First-principles data

[DFT-PBEsol] MgSc5N6 (space group C2/m): DOS within ~0.4 eV of EF = 0.353 states/eV per atom, Hill-averaged shear modulus GH = 134.3 GPa, polycrystalline Young's modulus (Hill) = 328.3 GPa, ν_VRH = 0.222, longitudinal sound speed in the polycrystalline material = 9.502 km/s, transverse wave speed cT in a polycrystalline solid = 5.680 km/s